First-principles data

Within r2SCAN meta-GGA, Th6MnTl2 (space group P-62m) is found to have a maximum magnetic moment on an individual atom of 2.91 μB, a saturation magnetisation μ_0M_s of 0.00 T, a Fermi-level spin polarization magnitude of 0.00 % and a ferromagnetic stabilization energy relative to the lowest competing magnetic order of -11 meV per magnetic atom.
Ca7Ag(O2)8 (space group P1, #1) was studied in r2SCAN0 (remark: the magnetic order is undecided), where its maximum magnetic moment on an individual atom equals 0.42 μB and its saturation magnetisation μ_0M_s equals 0.04 T.